CdGeAsP in I2_12_12_1, #24; hybrid DFT (HSE06); aa component of the lattice thermal conductivity tensor at 300 K (phonon Boltzmann equation, DFT-HSE06) 9.47 W m⁻¹ K⁻¹; lattice contribution to the thermal conductivity along b at 300 K (Boltzmann transport, HSE06 hybrid functional) 9.75 W m⁻¹ K⁻¹; BTE-predicted c-direction phonon thermal conductivity κph at 300 K in HSE06 8.88 W m⁻¹ K⁻¹; phonon mean free path at 50% cumulative lattice thermal conductivity at 300 K (BTE, HSE06) 291.9 nm; κL,avg (300 K, isotopically pure, BTE, HSE06) 9.55 W m⁻¹ K⁻¹; 4ph share of the total scattering rate of heat-carrying phonons at 300 K (HSE06 phonon BTE) 10.0 %
zinc-blende BeO; hybrid DFT (HSE06); aa component of the lattice thermal conductivity tensor at 300 K (phonon Boltzmann equation, DFT-HSE06) 468.40 W m⁻¹ K⁻¹; lattice contribution to the thermal conductivity along b at 300 K (Boltzmann transport, HSE06 hybrid functional) 468.40 W m⁻¹ K⁻¹; BTE-predicted c-direction phonon thermal conductivity κph at 300 K in HSE06 468.40 W m⁻¹ K⁻¹; phonon mean free path at 50% cumulative lattice thermal conductivity at 300 K (BTE, HSE06) 115.0 nm; κL,avg (300 K, isotopically pure, BTE, HSE06) 478.41 W m⁻¹ K⁻¹; 4ph share of the total scattering rate of heat-carrying phonons at 300 K (HSE06 phonon BTE) 5.0 % [observed: BeO (P63mc): thermal conductivity = 2.5 W/(cm K) (approximate); BeO (bromellite, P63mc): thermal conductivity = 370 W/(m K) (in the basal plane)]